First-principles data

The (001) facet of LaPtAl intermetallic (Pnma) (slab thickness = 7.8 Å) was studied in MS-PBEl, where its DOS near E_F (about ±0.2 eV) equals 0.898 states/eV per atom.
Within HSE06 hybrid DFT, the (100) facet of barium ruthenium iridium germanide (BaRuIrGe₂) (I4̄m2) (slab thickness = 17.1 Å) is found to have a DOS near E_F (about ±0.2 eV) of 0.291 states/eV per atom.
Within r2SCAN meta-GGA, the (100) facet of Nb₂CN (Imm2) (slab thickness = 4.5 Å) is found to have a DOS near E_F (about ±0.2 eV) of 0.665 states/eV per atom.
Within r2SCAN+rVV10, magnesium nickel phosphide (MgNi₄P₂) (R3̄m) is found to have a DOS near E_F (about ±0.2 eV) of 0.533 states/eV per atom.